- clean (110) surface of InP, etch step *InCl + Cl2(g) → *InCl-Cl + Cl (on 1 P), where Cl is shared with In (Cl2 splitting its Cl-Cl bond; once the site has reacted with 1 Cl2), periodic surface cell, 1.47 nm² in area: r²SCAN+rVV10 (remark: the saddle covers only a later part of the step) Bader charge of the reacting In atom at the transition state 1.27 e, Bader charge of the reacting P atom at the transition state -0.08 e
- bare InAs(110), reaction NH3 → NH2* + H* (dissociative adsorption), 1.57 nm² cell: r²SCAN+rVV10 Bader charge of the reacting In atom at the transition state 1.02 e, Bader charge of the reacting As atom at the transition state -0.53 e, Bader charge of the reacting N atom at the transition state -1.23 e, Bader charge of the reacting H atom at the transition state 0.04 e
- otherwise clean InSb(110) surface, reaction H* + H* → H2(g) (recombinative desorption) at two top atoms that face each other across a trough (In-H and Sb-H), slab model with a 1.80 nm² lateral cell: r²SCAN+rVV10 Bader charge of the reacting In atom at the transition state 0.61 e, Bader charge of the reacting Sb atom at the transition state -0.27 e